Calculated properties

LaB₆ (Pm3̄m) was studied in PET-OMat-S (machine-learned potential), where its lowest zone-center optical phonon frequency (negative if imaginary) equals 171.7 1/cm.
Within WC, NbZrSi₂ (Pmc2₁) is found to have a calculated energy gap of 0.00 eV.
ordered Ga₀.₅Al₁.₅O₃ (R3) (+0.75% (112̄0) biaxial strain) was studied in DFT-PBEsol, where its electron effective mass m* equals 0.37 mₑ.
Zn₃O₄ (Fd3̄m) was studied in PET-OMat-S (machine-learned potential), where its Hill-averaged shear modulus G_H equals 33.23 GPa, its Hill-averaged Young's modulus equals 92.04 GPa, its C11 equals 160.4 GPa, its C12 equals 119.5 GPa and its C44 equals 46.08 GPa.